DFT results

According to LAK on r2SCAN geometries, an H atom (neighbours Zn at 1.67 Å (which has 3 O), Zn at 1.71 Å (3 O); nearest O at 2.62 and 2.64 Å) at an O vacancy holding two H (charge +2; as one H on metal and a hydroxyl; the missing O was bonded to 1 In, 1 Ga and 2 Zn; nearest metals Zn at 1.9 Å, Zn at 2.0 Å, Ga at 2.2 Å, In at 2.4 Å and Ga at 3.5 Å) in amorphous phase of In-Ga-Zn-O with 1:4:1 cation stoichiometry (remark: such values missed their lab check, which had only other elements; a learned potential made the glass; the structure isn't a minimum in HSE06) has an electric quadrupole coupling constant C_Q of the ²H nucleus of -0.042 MHz and a η (EFG) of 0.66.